ωB97M-V/SMD//B3LYP-D4 predicts that Si-H oxidation in SiH₂(SiH₃)-H by ethaneperoxoic acid with HF in water (Si cluster model) (3 further explicit waters, etchant at 1 mol/L, its parts already together, an alternative to the lowest path found, multistep oxidation) (remark: this method missed its lab check) has a maximum Gibbs energy rise from the reactants or any minimum to a later transition state at 25 °C of 141.7 kJ mol⁻¹. rev-vdW-DF2 predicts that the reaction NH3* → NH2* + H* on Ir(111) precovered with 1.9 (Cp) per nm² (1.61 nm² cell) (remark: this method missed its lab check on clean surfaces' barriers; the layer rearranges into a lower form than its reference; the layer has a lower arrangement that the search missed) has an ETS − E(separately adsorbed products) of 0.91 eV. r2SCAN + transition-state theory with a kT/h prefactor predicts that a near-interface Si dangling bond with three C neighbours in SiO₂ on the polar 4H-SiC surfaces (0.8 Å into the 4H-SiC from interface 1, the Si face, (0001), of 4H-SiC against SiO2, total charge +1, reaction: Si-F → bare Si + F in a nearby bond) (remark: one path at one site in one model; the bonds that change differ from those named; not checked against measurements) has a common logarithm of the reverse rate per second at 125 °C of -11.6 and a common logarithm of the reverse rate per second at 400 °C of -1.4. r2SCAN on HSE06 geometries gives the point defect Co_Ti in anatase (titanium(IV) oxide) (charge -1, spin 2, about Cs symmetry, nucleus: O with 1 Co at 1.88 Å and 2 Ti at 1.92 to 1.97 Å, 1.88 Å from the atom with the most spin) (remark: in a test radical the isotropic part was over 25% off the all-electron value) an a_iso(¹⁷O) of -22.0 MHz and a uniaxial hyperfine constant b of the oxygen-17 nucleus (A∥ = a + 2b) of -3.27 MHz. HSE06 gives S_O–Liᵢ in alpha-quartz silicon(IV) oxide (net spin 1 μB at charge 0 and 0 μB at charge -1) (remark: one charge is never the lowest (negative U)) a mass-weighted atomic displacement between the relaxed 0 and -1 charge states of 5.55 amu^½ Å and a largest atomic displacement between the 0 and -1 charge states of 0.45 Å. r2SCAN-D4//ωB97X-D3(BJ) predicts that neutral Cl atom loss from gas-phase YCl₃(thf) on electron-impact ionization, e⁻ + YCl₃(thf) → YCl₂(thf)⁺ + Cl + 2 e⁻ (thf: tetrahydrofuran) (remark: not checked against measurements) has a 0 K thermochemical threshold energy of 10.88 eV. transition-state theory on RPBE with r2SCAN+rVV10's prefactor predicts that a lone Pt adatom on stepped Os(0001) at the B step (triangular microfacet) (remark: the same calculation in r2SCAN+rVV10 missed its lab check on barriers) has a terrace hopping rate per path at 25 °C of 2.9e+06 s⁻¹, a terrace hopping rate per path at 100 °C of 4.4e+07 s⁻¹, a terrace hopping rate per path at 250 °C of 9.6e+08 s⁻¹ and a terrace hopping rate per path at 400 °C of 5.3e+09 s⁻¹. TASK on r2SCAN geometries gives S-substituted BP (F-43m, P-site dopant fraction 6.25%, dopant concentration 2.7×10²¹ cm⁻³) (periodic array of neutral dopants, at the undoped r2SCAN lattice, no spin-orbit coupling) (remark: the same calculation in HSE06 missed its lab check) a calculated doping-induced band gap change between the host-like band edges of 0.013 eV. HSE06 ΔSCF on r2SCAN geometries gives the nearest metal to an H on metal at an O vacancy holding two H (charge 0) in amorphous In-Ga-Zn-O (In:Ga:Zn = 1:1:2) (remark: not checked against measurements; a learned potential made the glass; some sites include a lasting rearrangement of the glass) a mean In 3d core-level binding-energy shift over 7 In sites (relative to the In mean in the defect-free film) of 0.25 eV, a minimum In 3d core-level binding-energy shift over 7 In sites (relative to the In mean in the defect-free film) of 0.08 eV, an In 3d core-level shift (CLS) from the mean In 3d BE of the defect-free film, maximum across the 7 sites that are In of 0.67 eV, an In 3d XPS BE shift variability between sites where the probed atom is In (1 SD, n = 7) of 0.21 eV, a mean Zn 2p core-level binding-energy shift over 7 Zn sites (relative to the Zn mean in the defect-free film) of 0.08 eV and a minimum Zn 2p core-level binding-energy shift over 7 Zn sites (relative to the Zn mean in the defect-free film) of -0.57 eV. r2SCAN on r2SCAN+rVV10 geometries gives a surface Al atom (bonded to 5 O, and to O of the adsorbate; 0.2 Å below the adsorbate-free surface's top heavy atom; one of 2 alike) beside reacted acetic acid (split into C2H3O2 (on Al) and H (on O)) on Al₂O₃(11̄02) (α phase, clean surface) (coverage 0.82 per nm²) (remark: other products may be lower) a net Bader charge of the aluminum atom in the ground state of 2.52 e, an Al Bader charge (core-hole state, incl. hole charge) of 2.96 e and an initial-state Al 2p3/2 CLS range over like atoms (max − min) of 0.25 eV. PBEsol predicts that a single Ni adatom on Mg(0001) (remark: the same calculation in r2SCAN+rVV10 missed its lab check on metal adatoms; the adatom is metastable, as it's lower once it enters or rearranges the surface) has an Eb of the adatom relative to the free atom (negative = bound) of -3.712 eV. PBEsol gives layered hexagonal (held flat) AlN with Mg on 12.5% of the cation sites and Hf on 12.5% of the cation sites, with the dopants filling adjacent basal planes in turn (stress-free, Al36Mg6Hf6N48 cell) (remark: not checked against measurements) a ΔE vs. wurtzite (B4) of 127.2 meV per formula unit. HSE06 on r2SCAN geometries gives an interstitial Ti in organosilicate glass (SiCOH) with CH₂ making up a quarter of the inter-silicon bridges (charge 0, mean over cells' lowest sites) (remark: not checked against measurements; the glass is a bond-switching model) a solution energy referenced to the isolated Ti atom of -2.33 eV. dielectric-dependent r2SCAN hybrid on r2SCAN geometries gives the full screw dislocation in cubic gallium monoarsenide (F4̄3m, no. 216) (Burgers vector 1/2⟨110⟩, line along ⟨110⟩, core structure: glide set, reconstructed with a double period, dipole array with cores 20 Å apart) (remark: not checked against measurements) a total dislocation energy per unit length, core plus elastic of 0.831 eV/Å. r2SCAN-D4/SMD//B3LYP-D4 predicts that NH₃ attack in aqueous solution that breaks the Si–Si bond of the silicon model compound SiH₃-SiH₃ (3 further explicit waters, etchant at 1 mol/L, an alternative to the lowest path found, direct path with no adduct) (remark: this method missed its lab check; rough, as a constrained structure stands in for a saddle) has a maximum Gibbs energy rise from the reactants or any minimum to a later transition state at 25 °C of 148.6 kJ mol⁻¹. ωB97M-V/SMD//B3LYP-D4 gives the transition state in the aqueous oxidation of the Ge-H bond of Ge(GeH3)2(OH)-H (a cluster model of germanium) by HO2⁻ (3 further explicit waters, etchant at 1 mol/L, one-step oxidation; at this point: Ge-O forms, H-O forms, Ge-H breaks, O-O breaks and H transfer) (remark: probably too high, as this functional overestimates saddles with a long O-O bond) a bond order (Wiberg) of the Ge–H linkage to the departing fragment of 0.63, an IAO-derived charge of the germanium center of 0.73 e, an intrinsic atomic orbital (IAO) charge of the departing hydrogen of -0.04 e and a Wiberg bond order (WBO) of the forming germanium–oxygen bond of 0.42. binary-encounter-Bethe (BEB) theory on Hartree-Fock orbitals with an ωB97M-V threshold gives gaseous Si(iBu)F3 (name: trifluoro(isobutyl)silane) (remark: this method missed its lab check) a maximum total electron-impact ionization cross section of 14.6 Å². PBEsol on HSE06 geometries gives Mg_B–Mg_B in c-boron nitride (charge 0, spin 1, about C2v symmetry, nucleus: Mg with 4 N at 1.81 to 1.86 Å, part of the defect, 1.86 Å from the atom with the most spin, mean of 2 alike) (remark: probably depends on the cell's size; a mean over unlike nuclei or directions; the isotropic part lacks core polarization) an isotropic hyperfine constant a(²⁵Mg) of 2.60 MHz and a ²⁵Mg axial hyperfine parameter b (A∥ = a + 2b) of -0.50 MHz. RPBE on rescaled PBEsol geometries gives a free-standing 1.27 nm diameter [110] nanowire of Co (Fm-3m) (30 atoms per repeat) a N(EF) of 0.939 states/(eV atom). r²SCAN predicts that a suspended (001)-oriented film, 1.89 nm in thickness, of tetragonal diplatinum silicide (I4/mmm, no. 139) (13 atomic layers, both faces Si-terminated) (remark: this method missed its lab check on elements' work functions) has a work function of 4.98 eV. ωB97M-V//r2SCAN+rVV10 predicts that hexafluoroacetylacetone (enol) adsorbed on aminated monoclinic HfO2(001), with 3.8 bridging NH2 and 3.8 bridging OH per nm² (coverage 0.95 per nm², intact) (remark: not checked against measurements; the surface is metastable, as it has a lower form; at best metastable, as a reacted form is lower in r2SCAN+rVV10; a bond of the surface opens) has an E_ads (negative for stable adsorption) of -1.34 eV. ωB97M-V/SMD//B3LYP-D4 predicts that the silicon nitride wet-etch step in which aqueous F⁻ with NH₄⁺ breaks the Si-N bond of the model cluster Si(OH)₂F-NHSiH₃ (3 further explicit waters, etchant at 1 mol/L, its parts already together, associative path) (remark: this method missed its lab check) has a ΔGPC relative to isolated reactants (T = 25 °C) of -26.3 kJ mol⁻¹. PBE0-D3(BJ) on r2SCAN+rVV10 geometries predicts that the reaction Si-O + H2 → Si-H + H-O of one molecule with one Si-O bond in Zn₂SiO₄ in the amorphous state (at one 1.6 Å bond picked for a low transition state, with the attacked Si bonded to 4 O, and the leaving O to 1 Si and 1 Zn at an angle of 109° to the bond) (remark: a learned potential made the glass; reducing the cations instead may be far more favourable) has a calculated cell bandgap at the Γ point after the reaction of 5.00 eV. BEEF-vdW + harmonic transition-state theory on rescaled rev-vdW-DF2 geometries and vibrations predicts that inward transport of atomic fluorine at the NiSi₂ (111) facet terminated by silicon (the most weakly bound atom of an adsorbed layer of 9.8 F atoms/nm² (5 per cell), with the others left on the surface, from its most stable site on the surface to that up to 2.58 Å deep) (remark: not checked against measurements; metastable, as a structure with another adatom moved lies lower; a lower minimum on the outer side makes the barrier from there higher; the saddle leads to a state with another adatom moved) has a common logarithm of the first-order rate constant (s⁻¹) at 200 °C of -11.8, a common logarithm of the first-order rate constant (s⁻¹) at 300 °C of -7.6 and a common logarithm of the first-order rate constant (s⁻¹) at 400 °C of -4.7. BEEF-vdW on rev-vdW-DF2 geometries gives an ordered monolayer of the carboxylic acid C5H10O2 (R-COOH → RCOO* + ½ H2, R = butyl) on clean Pd(111) single-crystal surface (5.09 molecules per nm², 1 per cell) (remark: not checked against measurements; r2SCAN+rVV10's magnetism here may be an artefact) a ΔE_rxn per molecule (vs uncoated surface + gas, negative if favourable) of -0.14 eV and a φ (uncoated substrate) of 5.48 eV. r2SCAN molecular dynamics predicts that the recoil ejection of InBr from the surface of surface of amorphous InGaZnO₄, initially bare, where 3.4 O per nm² are each replaced by 2 Br (kick along the outward normal to the group InBr as a whole, which has 3 In-O and 2 In-Br bonds to the surface and whose In lies 1.86 Å below the highest atom, 1.16 nm² cell at 0 K, one trajectory after a recoil of 8.879 eV) (remark: a learned potential made the glass) has an emission angle θ with respect to the surface normal as the InBr₂ comes clear of 44 deg, an E_trans,∥(InBr₂) on clearing the surface of 0.52 eV, a ro-vibrational KE of InBr₂ upon detachment from the surface of 0.25 eV, a kinetic energy of the substrate when the InBr₂ group clears the surface of 1.51 eV and a largest displacement of any substrate atom when the InBr₂ fragment breaks free of the surface of 1.20 Å. LAK on r2SCAN geometries predicts that a Zn atom (bonded to 4 O; to 5 O without the defect; 2.37 Å from the defect) at an O vacancy with one H 3.8 Å away (charge -1; as H on metal; the missing O was bonded to 1 In, 1 Ga and 2 Zn; the metals nearest to the vacant site are Zn at 1.6 Å, In at 1.6 Å, Zn at 2.1 Å, Zn at 2.4 Å and Ga at 2.9 Å) in amorphous In-Ga-Zn-O (In:Ga:Zn = 1:1:4) (remark: such values missed their lab check; a learned potential made the glass; it may ionize in a larger cell; metals trap two of the electrons, and in HSE06 such forms are almost never as stable as charge +1) has a ⁶⁷Zn quadrupole coupling C_Q (eQV_zz/h) of 20.7 MHz. PBEsol gives orthorhombic Pca2₁ ZrO₂ ((101) film at +1% biaxial strain, lowest unconstrained path found for polarization reversal in 32 formula units) (remark: not checked against measurements; its saddle is one of uniform reversal) a polarisation switching barrier of 36.4 meV per formula unit. PBEsol on rescaled r2SCAN geometries predicts that bromine trapped by the titanium vacancy in orthorhombic titanium monosilicide (Pnma, no. 62) (Br next to 4 Si and 4 Ti, host Si displaced off the lattice sites, including the vacancy's formation, Br taken from HBr with release of H2, removed Ti referred to the pure element) (remark: not checked against measurements) has an energy of solution ΔE_sol (ZPE not included) of 5.20 eV and a solution energy with zero-point vibrational energy (ZPVE) evaluated at the r2SCAN level of 5.20 eV. r²SCAN predicts that an O atom (bonded to 1 Ga and 2 Zn; 3.99 Å from the defect) at interstitial H (charge +1; as a hydroxyl; nearest metals Zn at 2.4 Å, Zn at 2.4 Å, Zn at 2.6 Å, Ga at 2.8 Å and Zn at 2.8 Å) in amorphous In-Ga-Zn-O (In:Ga:Zn = 1:3:6) (remark: such values missed their lab check; a learned potential made the glass; includes a lasting rearrangement of the glass; the sign means little, as η is near 1) has a ¹⁷O quadrupolar coupling constant C_Q of 4.37 MHz and an EFG asymmetry parameter η of 0.96. HISS gives interstitial H near the interface of Al2O3 on Ge(001) (1.8 Å into the amorphous Al2O3 from interface 1, the upper (001) face of Ge against Al2O3, bonded to 1 O at charge +1, bonded to 1 O at charge -1) (remark: one site in one model; shallow levels aren't counted; the H stays a proton, with its electrons on the stack's own atoms) a thermodynamically stable charge state with the Fermi level at the Ge valence band maximum of 1 e and a most stable charge state for a Fermi level at the Ge conduction-band edge of -1 e. HSE06 (partly with r2SCAN force constants) + T-matrix gives the point defect Ca_Si in β-trisilicon tetranitride (P6₃/m, no. 176) (charge -2) (remark: not checked against measurements; the defect's scattering is probably a little low; a charged defect's resonance can depend on the cell's size; this method makes the pure crystal's conductivity far too high) a minimum resonant phonon-scattering frequency, sharp or broad, from the phase shifts δ(ω) of 3.2 THz.